Simulation summary

* niobium (space group Im-3m, #229), mixed edge-screw dislocation with b = 1/2⟨111⟩ and its line at 71° to the Burgers vector, 1/2⟨111⟩(110) slip system, dislocation line along ⟨111⟩, dipole array with a core–core distance of 23 Å: PBEsol (remark: not checked against measurements) excess volume per unit length 1.2 Å³/Å